According to r2SCAN shifted to the HSE06 gap, Li2RaP2 (I4/mmm) has a calculated onset above band gap of 0.71 eV, an onset of direct absorption at 10 per μm of 2.15 eV, a direct absorption at 589 nm of 7.7 per μm and an efficiency of an ideal solar cell 0.5 μm thick by direct absorption of 16.8 %. According to r2SCAN+rVV10, Li2Tl2NpTe4 (C2/m, no. 12) has an electron density of states mass of 6.1 m_e, an effective density of conduction states at 300 K of 3.8e+20 per cm³, a distance to the next conduction band of its spin of 0.01 eV, a hole mass of 1.2 m_e, a hole density of states mass of 1.8 m_e and an effective density of valence states at 300 K of 6e+19 per cm³. At the DFT (r2SCAN) level, HfCoSi (Pnma) shows a site moments (Co) of 0.80 μB. At the DFT (r2SCAN) level, Hf3PtC (Cmcm, no. 63) shows an electrons per atom (filled shells, Hf 5d) of 2.9, a band centre from the Fermi level (filled shells, Hf 5d) of -2.53 eV, an electrons per atom (filled shells, Pt 5d) of 8.8, a band centre from the Fermi level (filled shells, Pt 5d) of -4.07 eV, an electrons per atom (filled shells, C 2p) of 3.4 and a band centre from the Fermi level (filled shells, C 2p) of -3.26 eV. At the DFT (r2SCAN) level, Sc6InAs2Se3 (C2/m) shows a reflectance (450 nm) of 31 %, a reflectance (550 nm) of 35 %, a reflectance (633 nm) of 40 % and a reflectance (650 nm) of 41 %. According to DFT (r2SCAN), Y6GeAs5 (C2/m, no. 12) has a nearest neighbours (Y–As) of 2.90 Å and a nearest neighbours (Y–Ge) of 2.92 Å. According to DFT (r2SCAN), Ag4Mg2F9 (C2/c, no. 15) has a volume of 13.9 Å³ per atom. At the r2SCAN+rVV10 shifted to the HSE06 gap level, Ba2I3Br (C2/m, no. 12) shows a refractive index at long wavelengths of 1.85, an electronic permittivity of 3.44, a refractive index at 589 nm of 1.90, a birefringence at long wavelengths of 0.018, a birefringence at 589 nm of 0.019 and a Abbe number of 26. At the DFT (r2SCAN) level, Sc3HfP4 (Cmmm, no. 65) shows a states at the Fermi level of 0.20 per eV per atom. At the r2SCAN+rVV10 level, H2I3 (Fdd2, no. 43) shows a volume of 30.7 Å³ per atom. At the DFT (r2SCAN) level, SrGeS2 (Pm, no. 6) shows a gap slope with pressure of -11.5 meV/GPa, a calculated gap slope with log volume of 0.54 eV, a calculated least direct gap slope with log volume of 0.44 eV and a hydrostatic bulk modulus of 47.1 GPa. According to DFT (r2SCAN), Eu2GdSbO6 (I4/m, no. 87) has a volume of 14.3 Å³ per atom.